rev-vdW-DF2 gives N2O(ads) on CH2CHCH2-precovered Mo(110) with a CH2CHCH2 areal density of 2.7 × 10^14 cm⁻² (surface cell area 1.12 nm²) (remark: an adsorbed state may be short-lived; it may split as it lands) a q_ads (Bader) of -1.74 e, a ΔΦ (after minus before adsorption) of 0.25 eV and a largest harmonic frequency of the adsorbed species of 1084 cm-1.